First-principles data

Within RPBE on r2SCAN geometries, an extra Ga atom in amorphous WN (relaxed from the largest voids, mean over sites) (remark: not checked against measurements; a learned potential made the glass; the glass settled further at some sites; an estimate, as the glass settled further at some sites) is found to have a solution energy (against bulk Ga) of 1.17 eV.
a threefold-coordinated Si with two C and one O neighbours near the SiO2/3C-SiC(001) interface (0.7 Å into the 3C-SiC from interface 1, total charge 0, reaction: Si• + H2 → Si-H + H) was studied in r2SCAN + harmonic transition-state theory (remark: one path at one site in one model; only H's modes are counted; no tunnelling; the same calculation in HSE06 missed its lab check), where its kinetic isotope effect on the forward rate, hydrogen over deuterium (at 125 °C) equals 4.0 and its kinetic isotope effect on the forward rate, hydrogen over deuterium (at 400 °C) equals 2.6.
the reaction Ru(PhEt)(chd)* → Ru(cyclo[CH2CHCHCHCHCH])(PhEt)* + H* on Ru(0001) precovered with 7.5 CO per nm² (1.59 nm² cell, PhEt: ethylbenzene, chd: 1,3-cyclohexadiene) was studied in harmonic transition-state theory on RPBE//rev-vdW-DF2 (remark: any barrier to entering the layer is left out; may be too fast, as any rise to the separated fragments isn't counted), where its log10 of the reaction probability per collision from the gas (300 °C, if the layer doesn't block it) equals -22.5.
Within optB88-vdW//rev-vdW-DF2, Al(N(CH3)2)F2 adsorbed on Al/Ru-terminated RuAl(110) (remark: the same calculation in rev-vdW-DF2 missed its lab check on binding energies) is found to have a harmonic free energy of adsorption at 10 Pa (200 °C) of -0.94 eV, a harmonic free energy of adsorption at 10 Pa (300 °C) of -0.66 eV and a harmonic free energy of adsorption at 10 Pa (400 °C) of -0.37 eV.